DFT results

crystal; case; theory; remark; result
amorphous SiO2 with 4.1 Si-CH3 per nm²; "band of the Si-C stretch of CH3 bonded to Si (mixed with the motion of the slab's own bonds; 4 modes per cell), computational cell 1.5 nm² in area"; r2SCAN+rVV10; "such values missed their lab check in r2SCAN+rVV10; one small patch, and a learned potential made the glass; less sure, as it couples to atoms that were held"; "ω_harm (lowest mode of the band) 760 cm⁻¹; highest harmonic normal-mode frequency within the band 784 cm⁻¹; harmonic IR band position for out-of-plane polarization 780 cm⁻¹; harmonic wavenumber for an electric field parallel to the surface 774 cm⁻¹"
H–Si(100)(2×1) with one Si–H bond per dimer atom; "band of the rock of CH3 bonded to C (mixed with the C-C stretch of CH3 bonded to C; rock of CH3 bonded to N; the 4th highest in wavenumber of 4 such; 2 modes per cell) at the reacting site after the step Si-H* + Hf(NEtMe)4 → Si-Hf(NEtMe)3* + HNEtMe, computational cell 1.2 nm² in area"; r2SCAN+rVV10; the product may have lower forms; "ω_harm (lowest mode of the band) 899 cm⁻¹; highest harmonic normal-mode frequency within the band 904 cm⁻¹"
β-Si3N4(0001) with 6.0 NH2 and 6.0 NH per nm²; "band of the skeletal bend at C bonded to three C and Hf (mixed with the skeletal bend at CH bonded to two C and Hf; the lower in wavenumber of 2 such; 4 modes per cell) at the reacting site after the step N-H* + Hf(MeCp)2Me(OMe) → N-Hf(MeCp)2(OMe)* + CH4, 1.5 nm² cell"; r2SCAN+rVV10; "such values missed their lab check in r2SCAN+rVV10; the product may have lower forms; less sure, as it couples to atoms that were held"; "ω_harm (lowest mode of the band) 338 cm⁻¹; highest harmonic normal-mode frequency within the band 349 cm⁻¹"